Calculated properties

Within r2SCAN, Ni5Ge4Si (P21/c) is found to have a bulk modulus B0 of 155 GPa.
Within r2SCAN, Zr2Re7N14 (Amm2) is found to have a bulk modulus B0 of 236 GPa.
Within r2SCAN, GaNiGe (#166) is found to have a bulk modulus B0 of 119 GPa.
Ta2TiSc2S (#129) was studied in PBEsol, where its bulk modulus B0 equals 100 GPa.
Within r2SCAN, NdRuGe (P4/nmm) is found to have a bulk modulus B0 of 87 GPa.
Hg2Fe3Th (#191) was studied in r2SCAN, where its bulk modulus B0 equals 108 GPa.
Sn4Pt3Ni (#164) was studied in PBEsol, where its bulk modulus B0 equals 142 GPa.
Within r2SCAN, WZr2Hf2C5 (#194) is found to have a bulk modulus B0 of 267 GPa.